Simulation summary

Within DFT-r2SCAN, Al2RuTiSc2 (space group I4mm, tetragonal) is found to have a N(E) within ~0.4 eV of E_F of 0.463 states/eV per atom, a max. Γ phonon freq. (computed cell) of 360.9 cm⁻¹ and a formation energy referenced to the P4/mmm phases of Sc3RuAl2 and Ti3RuAl2 of 10.92 meV per atom.

Within PET-OMat-S (machine-learned potential), AgPd3Hf2 (space group P4mm, tetragonal) (+1% strain along [001], no Poisson relaxation) is found to have an energy relative to the unstrained structure of 1.218 meV per atom and a uniaxial tensile stress (negative in compression) of 2.174 GPa.

Within DFT-r2SCAN, CaPdZn (space group Imma) is found to have a N(E) within ~0.2 eV of E_F of 0.507 states/eV per atom, a directionally averaged bare plasma frequency of 5.009 eV and a ρ × λ (directional average) of 12.40 10⁻¹⁶ Ω m².

PbNa2GeSe4 (space group Cm, monoclinic) ((010)-plane biaxial strain: +0.75%) was studied in LC-ωPBE, where its calculated VBM–CBM gap equals 6.80 eV.

Within DFT-PBEsol, K2HgBr3Cl (space group Cm) is found to have a cell volume per atom of 31.9 Å³/atom.

AuCa2P (space group R3m, rhombohedral) was studied in optB88-vdW, where its calculated VBM–CBM gap equals 0.29 eV.

HgCdMg2S3Se (space group Pm, monoclinic) was studied in EV93, where its m_h* (harmonic average over directions) equals 0.550 m_0.

Within MS-B86bl, LuScSe2 (space group R-3m) is found to have an E_form of -1.54 eV/atom.

Within DD-r2SCANH, Zn2Ge2P3Sb (space group C2, monoclinic) (uniaxial strain ε = -2.4% along [010]) is found to have a calculated minimum direct band gap of 1.345 eV.

Within MACE-MPA-0 (machine-learned potential), SrEuIr4Ge4 (space group Cmmm) is found to have a transverse wave speed c_T in a polycrystalline solid of 2.218 km/s and a Θ_D (elastic) of 273.3 K.

Within rVV10, 2H-TaS2 (space group P63/mmc) (+1.5% biaxial strain in the (0001) plane) is found to have a N(E) within ~0.2 eV of E_F of 0.880 states/eV per atom, an energy relative to the unstrained structure of 6.780 meV per atom and a direction-averaged in-plane stress σ_ip (positive for tension) of 3.543 GPa.

Within MS0, CuLuO2 (space group P6_3/mmc, hexagonal) ((10-10)-plane biaxial strain: -0.5%) is found to have a calculated VBM–CBM gap of 2.64 eV.

GaAl3Ag6Sr2 (space group P-6m2, hexagonal) was studied in DFT-HSE06, where its max. Γ phonon freq. (computed cell) equals 272.6 cm⁻¹ and its formation energy referenced to the P6/mmm phases of SrAg3Ga2 and SrAg3Al2 equals 1.325 meV per atom.

Zn2AuPt3 (space group P4/mmm, tetragonal) was studied in HISS, where its cell volume per atom equals 14.8 Å³/atom.

AlCo2Mn (space group Fm-3m, cubic) ((001)-plane biaxial strain: +1.6%) was studied in DFT-r2SCAN (remark: without LO-TO splitting), where its top zone-centre optical mode equals 354 cm⁻¹.

IrFeSrP2 (space group I-4m2, tetragonal) was studied in MACE-MPA-0 (machine-learned potential), where its lowest Γ-point phonon frequency excluding acoustic modes (imaginary reported as negative) equals 90.58 cm⁻¹.